First-principles data

According to DD-PBE0 on HSE06 geometries, In on Si's site next to a vacancy of Si in diamond cubic Si [Fd-3m] (charge -2, spin 1/2, about C2h symmetry, nucleus: Si with 3 Si at 2.34 to 2.38 Å and 1 In at 2.81 Å, 3.76 Å from the atom with the most spin, mean of 2 alike) (remark: rough, as it's sensitive to the k-mesh; the isotropic part lacks core polarization) has a ²⁹Si a_iso of 22.8 MHz and an anisotropic ²⁹Si hyperfine constant b (A∥ = a + 2b) of 0.49 MHz.
At the r2SCAN on HSE06 geometries level, a Pt-for-Si substitution in β-trisilicon tetranitride (charge -3, spin 1/2, about C1 symmetry, nucleus: Si with 4 N at 1.70 to 1.76 Å, 2.84 Å from the atom with the most spin) (remark: the isotropic part lacks core polarization) shows a ²⁹Si a_iso of 5.27 MHz and an anisotropic ²⁹Si hyperfine constant b (A∥ = a + 2b) of -0.44 MHz.
At the PBEsol on HSE06 geometries level, a H–F defect pair (H_{i}–F_{O}) in alpha-quartz silicon(IV) oxide (charge -1, spin 1/2, about C1 symmetry, nucleus: Si with 1 H at 1.63 Å, 3 O at 1.67 to 1.71 Å, 1 F at 1.68 Å and 1 Si at 2.58 Å, 2.58 Å from the atom with the most spin) (remark: this charge is never the stable one; the isotropic part lacks core polarization) shows a ²⁹Si a_iso of 9.46 MHz and an anisotropic ²⁹Si hyperfine constant b (A∥ = a + 2b) of -9.15 MHz.
According to r2SCAN on HSE06 geometries, a C–Al defect pair (C_{i}–Al_{Si}) in 4H-carborundum [P63mc] (4H polytype, charge 0, spin 1/2, on the quasi-cubic site of Si, about Cs symmetry, nucleus: Si with 5 C at 1.84 to 1.98 Å, 1.98 Å from the atom with the most spin) (remark: the isotropic part lacks core polarization) has a ²⁹Si a_iso of 28.1 MHz and an anisotropic ²⁹Si hyperfine constant b (A∥ = a + 2b) of 2.01 MHz.
At the DD-PBE0 on HSE06 geometries level, a Si vacancy in zinc-blende SiGe (an ordered alloy, charge -3, spin 1/2, about C2v symmetry, nucleus: Si with 4 Ge at 2.40 to 2.42 Å, 6.32 Å from the atom with the most spin, mean of 2 alike) (remark: the isotropic part lacks core polarization) shows a ²⁹Si a_iso of -10.7 MHz and an anisotropic ²⁹Si hyperfine constant b (A∥ = a + 2b) of -2.14 MHz.